Computed values

With DFT (r2SCAN), we obtain for rock salt baria (+4.5% shear strain between [001] and [110]) a strain-induced change in total energy of 4.657 meV/atom and a shear stress σs of 1.555 GPa.

Calculations on Cd2SnS2Se [I4mm] (+1.5% biaxial strain in the (110) plane) with SevenNet-0 (machine-learned potential) (remark: doubtful: it relaxed to a cell whose proportions differ from the given one's by over 8%) yield a strain-induced change in total energy of 2.247 meV/atom and an average of the two in-plane principal stresses (tension taken as positive) of 0.975 GPa.